Simulation summary

PoGa2S4 in #87 / r²SCAN / volume per atom 24.9 Å3/atom
BaPtNiAs2 in #119 / r²SCAN / volume per atom 21.5 Å3/atom
Ca3Ag2Al in #65 / PET-MAD-S 1.6 (machine-learned potential) / volume per atom 25.2 Å3/atom
Li2YBiTe4 in P2/m / PET-OMat-S (machine-learned potential) / lowest ω_opt(Γ) (< 0 if imaginary) 33.18 cm⁻¹